A sheet of TiReS4 was studied in PBE, where its work function equals 5.8 eV.
A sheet of MoReS4 (+1.6% biaxial strain in its plane) was studied in WC, where its work function equals 4.5 eV.
A nanosheet of NbTaS2Se2 was studied in HSE06 (remark: doubtful: this k-mesh is coarse for a metal), where its work function equals 5.0 eV.
Within PBEsol, a nanosheet of TiHfSe2Te2 (biaxial in-plane strain ε = -2%) (remark: doubtful) is found to have a work function of 4.9 eV.
A nanosheet of TaSTe was studied in PBE (remark: doubtful), where its work function equals 4.1 eV.
A nanosheet of MoSn2Ti2Se10 was studied in HSE06 (remark: doubtful: this k-mesh is coarse for a metal), where its work function equals 5.7 eV.
Within LDA, a sheet of ZnIn2S4 (remark: doubtful) is found to have a work function of 6.7 eV.
A nanosheet of WTaSe4 was studied in PBEsol, where its work function equals 5.5 eV.
Within LDA, a nanosheet of NbZrSe2Te2 (remark: doubtful) is found to have a work function of 4.8 eV.
Within PBEsol, a sheet of Ta3SnS8 (on the lattice of Ti3SnS8) is found to have a work function of 5.2 eV.
Within PBEsol, a nanosheet of CuO (keeping the SnO lattice) is found to have a work function of 4.7 eV.
A nanosheet of VHf2Se6 was studied in BLYP, where its work function equals 5.3 eV.